First-principles data

VW3 (Immm, orthorhombic) ((010) biaxial strain, ε = -2.4%) was studied in MS-B86bl, where its density of states within about 0.2 eV of the Fermi energy equals 0.406 states/eV per atom and its Fermi-surface average of v_F equals 7.261 10⁵ m/s.